DFT results

When Sc2MnCo3 (R-3m) is calculated with DFT-r2SCAN, the largest atomic moment is 3.18 μB, the magnetisation is 0.86 T, the size of the spin polarisation at Fermi level is 39 % and the lead of parallel spins over the best other order is 118 meV per magnetic atom.
When monoclinic CoLa₂LiO₆ (P2₁/c, no. 14) is calculated with DFT-r2SCAN (remark: the magnetic order is undecided), the largest atomic moment is 1.40 μB, the magnetisation is 0.21 T and the lead of parallel spins over the best other order is 0.5 meV per magnetic atom.
We ran DFT-r2SCAN on monoclinic ordered Hf₀.₅Ti₀.₅O₂ (C2/m, no. 12) and found that its shear modulus is 42 GPa and its Young's modulus is 118 GPa.
We ran r²SCAN+U on triclinic VMnO₃ (P1̄, no. 2) and found that its density is 4.82 g/cm³ and its energy above competing phases is 12 meV/atom.
We ran r²SCAN+rVV10 on a monoclinic VCuNa₂Se₄(001) slab (C2, no. 5) and found that its surface energy is 0.24 J/m².
When orthorhombic SrZnO₂ (strontium zinc oxide) (Pnma, no. 62) is calculated with DFT-r2SCAN, the density is 5.59 g/cm³, the energy above competing phases is -13 meV/atom and the cohesive energy is 4.56 eV/atom.
We ran DFT-r2SCAN on orthorhombic Au₃AgPt₂ (Amm2, no. 38) and found that its shear modulus is 41 GPa and its Young's modulus is 114 GPa.
When tetragonal MoRh₂O₆ (P4₂/mnm, no. 136) is calculated with r²SCAN+U, the bulk modulus is 261 GPa.
We ran DFT-r2SCAN on HoCuO2 (R-3m) and found that its shear modulus is 37 GPa and its Young's modulus is 102 GPa.
We ran DFT-r2SCAN on orthorhombic Ti₁₉N₂₀ (Pmmm, no. 47) and found that its volume is 9.6 Å³ per atom.
We ran DFT-r2SCAN on tetragonal Zr₅O₆S₄ (I4/mmm, no. 139) (remark: no self-trapped carrier was found) and found that its electron self-trapping energy is 0.00 eV.
We ran DFT-HSE06 on monoclinic BaTi₃O₇ (barium trititanate) (C2/m, no. 12) and found that its computed band gap is 3.81 eV.